Computed values

| Formula | Symmetry | Theory | Volume [Å³ per atom] |
|---|---|---|---|
| As2BrIZn4 | I-4, #82 | PBEsol | 25.5 |